* AuPd (Pmmn), on the lattice of AuCu: AM05 (remark: doubtful: it relaxed to a cell whose proportions differ from the given one's by over 8%) mean density of states in a window of roughly ±0.2 eV centred on E_F 0.748 states/eV per atom, mean magnitude of the group velocity on the Fermi surface 4.258 10⁵ m/s
* HfAuZn₂ (Immm, orthorhombic): DFT (LDA) mean density of states in a window of roughly ±0.4 eV centred on E_F 0.480 states/eV per atom
* ScNi₄Au (F4̄3m, cubic): DFT-PBEsol mean density of states in a window of roughly ±0.2 eV centred on E_F 1.062 states/eV per atom
* CrPt₂ (Immm, orthorhombic): RPA@PBEsol (remark: not the ground state; doubtful: it includes the strain energy of another functional's geometry) E_f -0.3 eV per atom
* SrMgC₄ (Cmmm, orthorhombic): DFT (r2SCAN) volume per atom 17 Å3/atom
* NiSnO₃ (R3c, rhombohedral): hybrid DFT (HSE06) (remark: not the ground state) maximum atom-resolved spin moment 1.743 μB
* K2CaI2Br2 (Cm): DFT-PBEsol bulk modulus B_0 14 GPa
* Hf3ZrN4 (Pmm2): r2SCAN+rVV10 volume per atom 12 Å3/atom
* LaPt₂Zn₂ (Fmmm, orthorhombic): HSE12 mean density of states in a window of roughly ±0.4 eV centred on E_F 0.367 states/eV per atom
* ScSn (Cmcm, orthorhombic): BEEF-vdW mean density of states in a window of roughly ±0.2 eV centred on E_F 0.629 states/eV per atom, mean magnitude of the group velocity on the Fermi surface 4.034 10⁵ m/s
* CaMnRhAsP (Imm2, orthorhombic): DFT (r2SCAN) volume per atom 16 Å3/atom
* BaSr₅Si₂O₁₀ (Fmm2, orthorhombic): r2SCAN+D3(BJ) maximum phonon frequency at Γ (simulation cell) 945.4 cm⁻¹, mixing enthalpy with respect to I4/mcm Ba₃SiO₅ and I4/mcm Sr₃SiO₅ 24.55 meV per atom